With r²SCAN, we obtain for sulfur substituted for aluminum at the (101)[010] symmetrical tilt grain boundary in theta-CuAl2 (one solute atom per 0.92 nm²) (remark: not checked against measurements; a lower structure of the clean boundary exists) a segregation energy at the most stable site, relative to a substitutional site in bulk CuAl2 (negative = favorable segregation) of -0.46 eV.